DFT results

When Ru2NiSi2 in I4mm is calculated with RPA@r2SCAN, the formation energy per atom is -0.38 eV/atom.
We ran HSE06 on ScIrCoB2 in I-4m2 and found that its formation energy per atom is -0.62 eV/atom.
When Sc2CI2 in R-3m (C2/m before relaxation) is calculated with r2SCAN+D3(BJ), the formation energy per atom is -1.28 eV/atom.
We ran HSE06 on Cd4STe3 in P3m1 and found that its formation energy per atom is -0.59 eV/atom.
We ran PBEsol on MnPd5P in P4/mmm and found that its formation energy per atom is -0.43 eV/atom.
When V6MnCo in Cmmm (Cmmm-ordered) is calculated with MACE-MPA-0 (machine-learned potential), the formation energy per atom is -0.13 eV/atom.
When La2NiZn3 in Pmm2 is calculated with PBEsol, the formation energy per atom is -0.32 eV/atom.
We ran LDA on La3Ru2Pb3 in C2/m (remark: doubtful: it includes the strain energy of another functional's geometry) and found that its formation energy per atom is -0.41 eV/atom.
We ran TM on V4WIr5 in P4/mmm (remark: doubtful: it includes the strain energy of another functional's geometry) and found that its formation energy per atom is -0.45 eV/atom.
We ran SOGGA on SnGeSeTe in R-3m (R-3m-type order, 38% pairs of dissimilar atoms) (remark: doubtful: it includes the strain energy of another functional's geometry) and found that its formation energy per atom is -0.25 eV/atom.
We ran r2SCAN on CdHfRh4Zn2 in P4/mmm and found that its formation energy per atom is -0.61 eV/atom.
We ran PBEsol on Ti3VMoN5 in R3m and found that its formation energy per atom is -1.46 eV/atom.
When CaCu4Sb2 in P42/mnm is calculated with PBEsol, the formation energy per atom is -0.23 eV/atom.
When Mg2ZnBN3 in P63/mmc is calculated with LDA (remark: doubtful: it includes the strain energy of another functional's geometry), the formation energy per atom is -0.92 eV/atom.
When Re7Fe in Fm-3m is calculated with WC (remark: doubtful: it includes the strain energy of another functional's geometry), the formation energy per atom is 0.08 eV/atom.
We ran PBEsol on IrTl2PO8 in Cmmm and found that its formation energy per atom is -1.01 eV/atom.
We ran r2SCAN+D3(BJ) on TaWV2C4 in C2/m and found that its formation energy per atom is -0.44 eV/atom.
When MgRhCo2C in P4/mmm is calculated with SevenNet-0 (machine-learned potential), the formation energy per atom is -0.20 eV/atom.
When MnNi5Al in P4/mmm is calculated with PBEsol (remark: not the ground state), the formation energy per atom is -0.05 eV/atom.
When Rb2Pb3Te5 in C2/m is calculated with PET-MAD-S 1.6 (machine-learned potential), the formation energy per atom is -0.67 eV/atom.
When Cu2HgSiSeS2Te in Cm is calculated with r2SCAN, the formation energy per atom is -0.35 eV/atom.
When CaPb4S5 in I4/m is calculated with PBEsol, the formation energy per atom is -0.88 eV/atom.
We ran LDA on LaTaP2 in R-3m (remark: doubtful: it includes the strain energy of another functional's geometry) and found that its formation energy per atom is -1.11 eV/atom.
We ran HSE06 on Pb3Sn2Se2Te3 in C2/m and found that its formation energy per atom is -0.43 eV/atom.